First-principles data

formula  symmetry  functional  result
rhombohedral Ag7PdF12  R-3  DFT (r2SCAN)  mean net atomic charge of Ag from Bader analysis 0.88 e; mean net atomic charge of Pd from Bader analysis 1.75 e; mean net atomic charge of F from Bader analysis -0.66 e
tetragonal BaIr4In2Ge4  I-42m  DFT (r2SCAN)  mean net atomic charge of Ba from Bader analysis 1.25 e; mean net atomic charge of Ir from Bader analysis -0.97 e; mean net atomic charge of In from Bader analysis 0.67 e; mean net atomic charge of Ge from Bader analysis 0.32 e
rhombohedral Ca2Mg7  R-3m  DFT (r2SCAN)  mean net atomic charge of Ca from Bader analysis 1.30 e
triclinic C22H12S2  P1  r2SCAN+rVV10  mean net atomic charge of C from Bader analysis -0.06 e; mean net atomic charge of H from Bader analysis 0.06 e; mean net atomic charge of S from Bader analysis 0.26 e